DFT results

Within GGA-PBEsol, SnCdPb3Te5 (R3m, rhombohedral) (21% unlike-species pairs, R3m ordering) is found to have a mean atomic volume of 31.6 Å³/atom.
Within SG4, Al8Pd (I4/mmm, tetragonal) is found to have a mean atomic volume of 15.7 Å³/atom.
SrCd4O5 (C2/m) was studied in MACE-MPA-0 (machine-learned potential), where its mean atomic volume equals 14.3 Å³/atom.
Within HSE, Mg3CdO4 (Pmm2, orthorhombic) is found to have a mean atomic volume of 12.9 Å³/atom.
Sn2AuSr (Cmcm, orthorhombic) was studied in GGA-PBEsol, where its mean atomic volume equals 26.9 Å³/atom.
Within r²SCAN, In7Sn2 (P-31m) is found to have a mean atomic volume of 26.6 Å³/atom.
Pd2Si5GeP4 (P1, triclinic) was studied in HSE, where its mean atomic volume equals 17.2 Å³/atom.
Within rev-vdW-DF2, PbLa2I2 (R-3m, rhombohedral) (+0.5% equibiaxial strain in (001)) is found to have a mean atomic volume of 40.3 Å³/atom.